Computed values

formula & space group & system & method & remark & result \\
\hline
Ta3W3C5 & Cm & - & PET-OMAD-S (machine-learned potential) & - & Debye temperature from elastic constants 494.4 K \\
β-Sn3N4 & P63/m & - & PBEsol & - & volume 16.6 Å3/atom \\
Hf₂SSe₂Te & Cm, monoclinic & free-standing 2D crystal, 1-layer-thick film & LDA & - & work function Φ 5.14 eV \\
rutile-type WO₂ (100) surface & - & 12.5 Å thin film & PBEsol & doubtful: it includes the strain energy of another functional's geometry & surface energy σ 1.75 J/m2 \\